Simulation summary

| Crystal | Case | Functional | Remark | Defect-induced In 3d BE shift in the initial-state approximation (one atom, 4.0 Å from the defect center) [eV] | Defect-induced O 1s BE shift in the initial-state approximation (one atom, 4.1 Å from the defect center) [eV] | Defect-induced Zn 2p BE shift in the initial-state approximation (one atom, 4.2 Å from the defect center) [eV] | Defect-induced Zn 2p BE shift in the initial-state approximation (one atom, 4.3 Å from the defect center) [eV] | Defect-induced O 1s BE shift in the initial-state approximation (one atom, 4.9 Å from the defect center) [eV] |
|---|---|---|---|---|---|---|---|---|
| a-Al$_{2}$O$_{3}$-coated a-InGaZnO$_{4}$ | C on O's site with added H (charge +5; 2.7 Å into the amorphous InGaZnO4 from the interface; nearest its centre are C at 1.9 Å, H at 1.9 Å and O at 2.0 Å) in a stack | PBEsol on HSE06 geometries | atoms' shifts narrowly missed their lab check; one small model of the interface; includes a wider rearrangement of the stack; atoms move off their sites | 0.67 | 0.93 | 0.77 | 0.92 | 1.05 |